Calculated properties

[r²SCAN] In₂AlPAs₂ (space group P3m1), at 3 GPa: direction-averaged hole mass m_h (harmonic mean) = 0.199 m_e